{"compound": "monoclinic HfO2", "space_group": "P21/c", "system": "In on Hf's site, net spin 1 μB at charge 0 and 0 μB at charge -1", "method": "HISS", "remark": "the same atoms are lower as another defect; the host also self-traps holes; such values missed their lab check", "vertical photoionization energy (hole release from charge 0) [eV]": 2.64}
{"compound": "low quartz (silica)", "system": "Na_{i} center, net spin moment: 0 μB for charge +1, 1 μB for charge 0", "method": "HISS", "remark": "one charge is never the lowest (negative U); such values missed their lab check", "vertical photoionization energy (electron release from charge 0) [eV]": 4.27, "vertical emission energy if radiative (hole capture at charge 0) [eV]": 4.71}
{"compound": "InGaZnO4", "space_group": "P2/m", "system": "Al on Ga's site next to a vacancy of O, with its cations ordered, on the O site with 1 Ga + 3 In neighbours at a mean 2.15 Å, net spin 0 μB at charge +2 and 1 μB at charge +1", "method": "HISS", "remark": "one charge is never the lowest (negative U); the pair isn't bound at some charges; such values missed their lab check", "vertical photoionization energy (electron release from charge +1) [eV]": 1.59, "vertical emission energy if radiative (hole capture at charge +1) [eV]": 2.46}
{"compound": "beta-silicon nitride", "system": "As_{Si} center, net spin moment: 1 μB for charge -4, 0 μB for charge -5", "method": "HISS", "remark": "it has rearranged away from the named sites; one charge is never the lowest (negative U); an unsure charge correction; such values missed their lab check", "vertical photoionization energy (electron release from charge -5) [eV]": 1.50, "vertical emission energy if radiative (hole capture at charge -5) [eV]": 5.13}
{"compound": "α-Al2O3", "space_group": "R-3c", "system": "Rh on Al's site, net spin 2 μB at charge -2 and 1 μB at charge -3", "method": "r²SCAN", "remark": "one charge is never the lowest (negative U); such energies were too low in their lab check", "vertical photoionization energy (electron release from charge -3) [eV]": 2.84, "vertical emission energy if radiative (hole capture at charge -3) [eV]": 4.31}
{"compound": "β-gallium oxide", "system": "W_{Ga} center, on Ga bonded to 6 O at 2.00 Å on average, magnetization 1 μB per cell at charge +2 and 2 μB per cell at charge +1", "method": "r²SCAN", "remark": "such energies were too low in their lab check", "vertical photoionization energy (electron release from charge +1) [eV]": 1.70}